Computed values

Within transition-state theory on HSE06-D3(BJ)//r2SCAN+rVV10, bis(tert-butylimido)bis(dimethylamido)molybdenum adsorbed on a full inhibitor layer of (dimethylamino)trimethylsilane (bound by SiMe3(NMe2) + H* → SiC3H9* + C2H7N; 2.8 per nm²), less one molecule per cell, on amorphous SiO2 with 4.1 OH per nm² (1.45 nm² cell) (remark: not checked against measurements; one patch of a glass that a learned potential made; the slab has a lower form; with estimated vibrations) is found to have a log10[k_des,mol (s⁻¹)] at 150 °C of 11.1 and a log10[k_des,mol (s⁻¹)] at 250 °C of 12.7.